Simulation summary

According to r2SCAN, P on C's site at the perfect screw dislocation in SiC in F-43m (Burgers vector 1/2⟨110⟩, line along ⟨110⟩, core structure: glide set, reconstructed with a double period, one defect per 12.3 Å of line) (remark: this method missed its lab check in Si) has a defect–dislocation binding energy for q = +1, positive for attraction of 1.43 eV.